{"formula": "hydroxylated α-Al2O3(0001), with 15.3 bridging OH per nm²", "case": "O atom (in C4H10AlO4; bonded to O and C) of the adsorbed product of the step O-AlMe(OiPr)* + O3 → O-AlMe(OCMe2-OOOH)* (earlier: AlMe2(OiPr) monomer binds at O-H and loses Me as CH4), coverage 0.73 per nm²", "xc": "r2SCAN+rVV10", "remark": "the product may have lower forms", "d_O-O [Å]": 1.42, "d_O-C [Å]": 1.47, "height above the topmost non-hydrogen atom of the adsorbate-free surface [Å]": 4.2}
{"formula": "monoclinic zirconium(IV) oxide", "sg": "#14", "case": "defect pair of Ge replacing Zr and interstitial O, charge state 0, 4-fold coordinated O site, C1 symmetry", "xc": "r2SCAN meta-GGA", "remark": "the structure may be metastable in r2SCAN", "d(O–O) at the defect [Å]": 1.430, "total spin magnetic moment [Bohr magnetons]": 0}